DFT results

r2SCAN meta-GGA predicts that TaSi7C8 in R3m has a formation energy from the elements of -0.24 eV atom⁻¹.

DFT (PBEsol) gives Ca2SiO4 in P-3m1 a formation energy from the elements of -3.04 eV atom⁻¹. Measurements on Ca2SiO4 (β, P21/c) find a formation enthalpy of -2310 kJ/mol (298 K).

PET-OMAD-S (machine-learned potential) gives Ga3P2Sb in P3m1 a formation energy from the elements of -0.25 eV atom⁻¹.

DFT (PBEsol) predicts that Ni9Pt2Co in P4/mmm (remark: doubtful: it includes the strain energy of another functional's geometry) has a formation energy from the elements of -0.02 eV atom⁻¹.

DFT (PBE) gives MgPbSSe in R3m a formation energy from the elements of -0.89 eV atom⁻¹.

r2SCAN meta-GGA gives W6CoPt in P4/mmm (remark: doubtful: it includes the strain energy of another functional's geometry) a formation energy from the elements of 0.19 eV atom⁻¹.

PET-OMat-S (machine-learned potential) predicts that ZrTiSi2 in Pmc21 has a formation energy from the elements of -0.83 eV atom⁻¹.

PBEsol+D3(BJ) predicts that PbGeCS in P3m1 (remark: doubtful: it includes the strain energy of another functional's geometry) has a formation energy from the elements of 0.41 eV atom⁻¹.

DFT (PBEsol) predicts that SnCO4 in P2_1 has a formation energy from the elements of -1.31 eV atom⁻¹.

DFT (PBEsol) gives ThCoAl4 in Cmcm a formation energy from the elements of -0.50 eV atom⁻¹.

PBE+D3(BJ) gives B4N3Sb in Imm2 a formation energy from the elements of 0.12 eV atom⁻¹.

BLYP gives NaHHf2O5 in Cm (remark: doubtful: it includes the strain energy of another functional's geometry) a formation energy from the elements of -2.95 eV atom⁻¹.

DFT (PBE) gives Sr2Mn3Ge5 in Ibam a formation energy from the elements of -0.24 eV atom⁻¹.

DFT-LDA gives Pb3ZrTi2O9 in Pm (remark: doubtful: it includes the strain energy of another functional's geometry) a formation energy from the elements of -2.67 eV atom⁻¹.

MACE-MPA-0 (machine-learned potential) gives TaNb in Pm-3m a formation energy from the elements of 0.00 eV atom⁻¹.

DFT (PBE) predicts that LaMnP in P6_3/mmc has a formation energy from the elements of -0.76 eV atom⁻¹.

PET-OMat-S (machine-learned potential) predicts that HgZn2Te3 in P3m1 has a formation energy from the elements of -0.35 eV atom⁻¹.

MACE-MPA-0 (machine-learned potential) predicts that Co2Pt2GeSi3 in Pm has a formation energy from the elements of -0.57 eV atom⁻¹.

MACE-MPA-0+D3(BJ) (machine-learned potential) gives Ga2PSb in P-4m2 a formation energy from the elements of -0.21 eV atom⁻¹.

DFT (PBEsol) gives B3NPAs in Cm a formation energy from the elements of -0.09 eV atom⁻¹.

DFT-LDA predicts that In2Al3PAs4 in Cm (remark: doubtful: it includes the strain energy of another functional's geometry) has a formation energy from the elements of -0.37 eV atom⁻¹.

MACE-MPA-0 (machine-learned potential) gives Sr2CuTeO6 in Fm-3m a formation energy from the elements of -1.94 eV atom⁻¹.

SCAN gives K2MgO2 in Immm a formation energy from the elements of -1.76 eV atom⁻¹.

WC gives HgS in P63mc (started as P63mc (form 1)) (remark: doubtful: it includes the strain energy of another functional's geometry) a formation energy from the elements of -0.20 eV atom⁻¹. In experiments on HgS (α (cinnabar), P3121), the formation enthalpy is -58.2 kJ/mol (298 K).